- HfSiC2 in P6_3mc, #186, lattice fixed to that of TiSiC2: DFT (PBEsol) calculated band gap E_g 0.82 eV